Calculated properties

trigonal In2Se in P-3m1, no. 164, Cd on the In site, sublattice concentration 1/18 | SevenNet-0 (machine-learned potential) | substitution energy: -0.1 eV
RbZnP in P-6m2, (11-20) surface, 10.1 Å film | HISS+SOC | electron affinity: 1.9 eV
β-InSe in P6_3/mmc, no. 194 | r²SCAN+D3(BJ) | lattice constant a: 4.021 Å | lattice constant c: 16.95 Å; vs lab value: a = 4, c = 16.62 Å (β, exfoliated flakes, X-ray diffraction)
tetragonal CrNb2TaN2 in P4/nmm, no. 129, Ni on the Cr site, sublattice concentration 1/8 | TM | density of states within about 0.4 eV of the Fermi level: 0.586 states/eV per atom
Cu8In in I4/mmm | DFT-r2SCAN | lattice constant a: 7.798 Å | lattice constant c: 3.703 Å | density: 9.191 g/cm³ | mean distance to the nearest neighbour: 2.502 Å | shortest distance between two atoms: 2.480 Å
La4AgZn3 in P4/mmm, Sc substituting for La (next to 4 Ag, 6 La and 4 Zn), 1 in 16 | DFT-r2SCAN | lattice constant a: 3.714 Å | lattice constant c: 15.05 Å | mean distance from the doped site to its 14 nearest neighbours: 3.304 Å | change in volume per atom: -3.116 %
hexagonal Pb3Zr5Te in P6_3/mcm, no. 193, Ti on the Zr site (8-fold site), sublattice concentration 1/20 | r²SCAN+SOC | density of states within about 0.4 eV of the Fermi level: 0.484 states/eV per atom
tetragonal GaInMg14 in P4/mmm, no. 123, neutral N interstitial, 64-atom host supercell | DFT-HSE06 (remark: doubtful) | density of states within about 0.4 eV of the Fermi level: 0.322 states/eV per atom